Computed values

According to PBEsol, a TiCrO4(100) slab (Pmn2_1, no. 31) (4.4 Å film) has a net magnetic moment μ of 0.33 Bohr magnetons per atom.
According to AM05, Fe2CoMn (P4/mmm, no. 123) has a net magnetic moment μ of 1.86 Bohr magnetons per atom.
According to PBE, a Ru2PtCoAl2(110) slab (P4mm, no. 99) (4.1 Å film) has a net magnetic moment μ of 0.25 Bohr magnetons per atom.
At the LDA level, a PdNi(11-20) slab (R-3m, no. 166) (6.6 Å film) shows a net magnetic moment μ of 0.53 Bohr magnetons per atom.
According to r2SCAN+rVV10, the (010) surface of Fe3Co2Ni (Cmmm) (17.5 Å film) has a net magnetic moment μ of 2.22 Bohr magnetons per atom.
According to HSE06, Cr2FeCoO6 (R3, no. 146) has a net magnetic moment μ of 1.10 Bohr magnetons per atom.
According to LDA, the (11-20) surface of RhCo (P-6m2) (8.0 Å film) has a net magnetic moment μ of 1.23 Bohr magnetons per atom.
At the vdW-DF-cx level, a free-standing 2D crystal of VSe2 (P-3m1, no. 164) (2 layers) (remark: not the ground state) shows a net magnetic moment μ of 0.05 Bohr magnetons per atom.
At the HSE06 level, Cr5Te5S3 (Cm, no. 8) shows a net magnetic moment μ of 1.11 Bohr magnetons per atom.
At the LDA level, KTiSe2 (R3m, no. 160) shows a net magnetic moment μ of 0.19 Bohr magnetons per atom.
At the HSE03 level, a sheet of ScFeCl6 shows a net magnetic moment μ of 0.62 Bohr magnetons per atom.
At the optB88-vdW level, TiCo (Pm-3m, no. 221) (remark: doubtful) shows a net magnetic moment μ of 0.29 Bohr magnetons per atom.
According to HSE03, a free-standing 2D crystal of AgP2VSe6 (C2, no. 5) (2 layers) has a net magnetic moment μ of 0.20 Bohr magnetons per atom.
According to PBE, ZrVTe8 (P422, no. 89) has a net magnetic moment μ of 0.10 Bohr magnetons per atom.
At the PBE level, a (111) film of Fe3Ga (about 8 Å thick, with Mn for the outermost Fe) shows a net magnetic moment μ of 2.16 Bohr magnetons per atom.
At the r2SCAN level, a Ni9Al2Ge(0001) slab (P-3m1, no. 164) (18.3 Å film) shows a net magnetic moment μ of 0.23 Bohr magnetons per atom.